SrLu2O4 [Cmcm] by r2SCAN shifted to the HSE06 gap -> refractive index n along [100] at λ = 589 nm 1.99, index of refraction along b at a wavelength of 589 nm 1.97, refractive index along the c axis at 589 nm 1.93
La3Bi2Se [Immm, no. 71] by r2SCAN+rVV10 -> volume per atom 34 Å^3/atom